First-principles data

Formula, Symmetry, Case, Method, Electron affinity [eV]
(110)-oriented In2SnS surface, "I-42d, tetragonal", 6.6 Å film, hybrid DFT (HSE06), 3.9